Simulation summary

NaNd(SeO₄)₂ (space group I4̄m2) by DFT (r2SCAN) -> conduction-band effective mass 0.57 m0
YAl₇N₈ (space group Cm) by DFT (r2SCAN) -> conduction-band effective mass 0.31 m0
NpCm₂N₄ (space group Pbam) by DFT (r2SCAN) -> conduction-band effective mass 0.86 m0
CuMgO₂ (space group I4₁/amd) by DFT (r2SCAN) -> conduction-band effective mass 1.60 m0
C₄H₁₄F₅InN₂ (space group Ibam) by r2SCAN+rVV10 -> conduction-band effective mass 1.30 m0
Ra₄NiRe₂O₁₂ (space group R3̄m) by r2SCAN+U -> conduction-band effective mass 2.20 m0
SrCrAtO₆ (space group P312) by DFT (r2SCAN) -> conduction-band effective mass 1.50 m0
BaCrO₄ (barium chromate) (space group I4₁/a) by DFT (r2SCAN) -> conduction-band effective mass 4.00 m0
RbAgYCl₆ (space group C2) by r2SCAN+rVV10 -> conduction-band effective mass 20.00 m0
Ag₃Hg₂In₃Te₈ (space group P4̄) by r2SCAN+rVV10 -> conduction-band effective mass 0.05 m0
C₁₄H₈N₆O₂ (space group P2₁/c) by r2SCAN+rVV10 -> conduction-band effective mass 7.10 m0
Ag₂ZnSiTe₄ (space group I4̄2m) by r2SCAN+rVV10 -> conduction-band effective mass 0.12 m0
Cs₃RbW₂S₈ (space group P3̄m1) by r2SCAN+rVV10 -> conduction-band effective mass 1.60 m0
Na₂Sr₃US₆ (space group C2/m) by r2SCAN+rVV10 -> conduction-band effective mass 9.90 m0
PdPBr₃ (space group C2/m) by r2SCAN+rVV10 -> conduction-band effective mass 2.50 m0
Cs₂MgCdP₂ (space group P4̄m2) by r2SCAN+rVV10 -> conduction-band effective mass 0.36 m0